Computed values

crystal; symmetry; case; functional; result
In4GaP4As; Imm2; on the lattice of In4GaP4Sb; PET-MAD-S 1.6 (machine-learned potential); softest optical mode frequency at q = 0 (negative if unstable) 51.26 cm^-1
NbRhGe; F-43m; ε_[110] = +1.5%, uniaxial; HSE; computed band gap 1.30 eV